DFT results

Crystal  System  Method  Remark  Result
gallium zinc oxide (amorphous, 1 Ga per 5 Zn)  O atom (bonded to 2 Ga and 1 Zn at 1.85 to 1.97 Å), quenched sample no. 5, free of defects  HSE06 on r²SCAN geometries  such values missed their lab check; a learned potential made the glass  ¹⁷O NMR quadrupolar coupling parameter C_Q 5.64 MHz
amorphous In-Ga-Zn-O (In:Ga:Zn = 5:1:3)  O atom (bonded to 3 In and 1 Zn; 2.53 Å from the defect) at an O vacancy holding two H (charge +2; as one H on metal and a hydroxyl; the missing O was bonded to 2 In and 2 Zn; nearest metals In at 1.9 Å, Zn at 2.1 Å, Zn at 2.2 Å, In at 2.6 Å and Zn at 3.7 Å)  r2SCAN  such values missed their lab check; a learned potential made the glass  ¹⁷O NMR quadrupolar coupling parameter C_Q -2.05 MHz; η_Q 0.14
indium zinc oxide (amorphous, 1 In per 2 Zn)  O atom (bonded to 1 In and 3 Zn; 3.87 Å from the defect) at interstitial H (charge -1; as a hydroxyl; nearest metals Zn at 2.4 Å, Zn at 2.4 Å, In at 2.6 Å, In at 2.7 Å and Zn at 2.7 Å)  HSE06 on r²SCAN geometries  such values missed their lab check; a learned potential made the glass; it may ionize in a larger cell; metals trap two of the electrons, and in HSE06 such forms are almost never as stable as charge +1; includes a lasting rearrangement of the glass  ¹⁷O NMR quadrupolar coupling parameter C_Q -4.15 MHz
amorphous In-Ga-Zn-O (In:Ga:Zn = 1:1:2)  O atom (bonded to 2 In and 1 Zn at 1.96 to 2.07 Å), quenched sample no. 8, free of defects  r2SCAN  such values missed their lab check; a learned potential made the glass  ¹⁷O NMR quadrupolar coupling parameter C_Q 3.80 MHz; η_Q 0.28
indium zinc oxide (amorphous, 2 In per 1 Zn)  O atom (bonded to 3 In and 1 Zn; 2.85 Å from the defect) at an O vacancy holding one H (charge +1; as H on metal; the missing O was bonded to 3 In and 1 Zn; nearest metals In at 2.0 Å, Zn at 2.2 Å, In at 2.2 Å, In at 2.7 Å and Zn at 3.3 Å)  LAK on r²SCAN geometries  such values missed their lab check; a learned potential made the glass  ¹⁷O NMR quadrupolar coupling parameter C_Q -3.40 MHz
amorphous In-Ga-Zn-O (In:Ga:Zn = 2:3:1)  O atom (bonded to 1 In and 2 Ga; 2.56 Å from the defect) at an O vacancy holding one H (charge +1; as H on metal; the missing O was bonded to 1 In, 1 Ga and 1 Zn; nearest metals In at 1.7 Å, Zn at 2.1 Å, Ga at 2.4 Å, In at 3.2 Å and In at 3.4 Å)  HSE06 on r²SCAN geometries  such values missed their lab check; a learned potential made the glass; includes a lasting rearrangement of the glass  ¹⁷O NMR quadrupolar coupling parameter C_Q 6.10 MHz
amorphous In-Zn oxide (In:Zn = 5:1)  O atom (bonded to 3 In; 3.62 Å from the defect) at interstitial H (charge +1; as a hydroxyl; nearest metals Zn at 2.5 Å, Zn at 2.5 Å, In at 2.7 Å, In at 2.7 Å and In at 2.8 Å)  r2SCAN  such values missed their lab check; a learned potential made the glass  ¹⁷O NMR quadrupolar coupling parameter C_Q 4.43 MHz; η_Q 0.79
amorphous In-Ga-Zn-O (In:Ga:Zn = 2:1:3)  O atom (of a hydroxyl; neighbours Ga at 1.91 Å (which has 4 O), Zn at 2.23 Å (5 O), In at 2.30 Å (6 O); H at 1.012 Å; 1.01 Å from the defect) at interstitial H (charge +1; as a hydroxyl; nearest metals Ga at 2.2 Å, Zn at 2.4 Å, Zn at 2.6 Å, Ga at 2.9 Å and In at 2.9 Å)  LAK on r²SCAN geometries  such values missed their lab check; a learned potential made the glass  ¹⁷O NMR quadrupolar coupling parameter C_Q 4.12 MHz; η_Q 0.87